When triclinic C6H5N2Cl (P-1) is calculated with r2SCAN+rVV10, the formation energy per atom is -0.04 eV per atom. We ran r2SCAN+rVV10 on monoclinic FrBaVSe4 (P21/m) and found that its formation energy per atom is -1.48 eV per atom. When monoclinic Hf2Fe7 (C2/m) is calculated with DFT-r2SCAN, the formation energy per atom is -0.14 eV per atom. When triclinic C13H15NO2 (P-1) is calculated with r2SCAN+rVV10, the formation energy per atom is -0.11 eV per atom. We ran DFT-r2SCAN on monoclinic InCrS2 (Cm) and found that its formation energy per atom is -0.80 eV per atom. We ran DFT-r2SCAN on trigonal NaRhSe2 (P-3m1) and found that its formation energy per atom is -0.85 eV per atom. When triclinic C10H16Br2N2Ni (P-1) is calculated with r2SCAN+rVV10, the formation energy per atom is -0.18 eV per atom. When monoclinic K3Ba2NpS6 (C2/m) is calculated with r2SCAN+rVV10, the formation energy per atom is -1.86 eV per atom.